First-principles data

r²SCAN+rVV10 gives Ba3MgS3Cl2 (P63/mcm) a net moment of 0.00 μB per atom.
r2SCAN gives Ca₁₉CrS₂₀ (No. 39) (remark: the magnetic order is undecided) a net moment of 0.10 μB per atom.
r²SCAN+rVV10 gives ThGeF8 (P4/nbm) a net moment of 0.00 μB per atom.
r2SCAN predicts that NdRhIn₅ (No. 123) (remark: 4f moments left out) has a net moment of 0.00 μB per atom.
r2SCAN predicts that ThCoGe (No. 62) has a net moment of 0.32 μB per atom.
PBEsol gives BaPr4Ni5 (Cmcm) (remark: 4f moments left out) a net moment of 0.00 μB per atom.
r²SCAN+rVV10 gives WSeS (No. 62) a net moment of 0.00 μB per atom.
r2SCAN predicts that ZnAl (No. 129) has a net moment of 0.00 μB per atom.
PBE gives příbramite (CuSbSe2) (Pnma) a net moment of 0.00 μB per atom.
PBE gives Pt₆Pb₄B (No. 166) a net moment of 0.00 μB per atom.
r²SCAN+rVV10 predicts that Mo₂SCl₂ (No. 63) has a net moment of 0.00 μB per atom.
r²SCAN+rVV10 gives BiCdO₂Br (No. 63) a net moment of 0.00 μB per atom.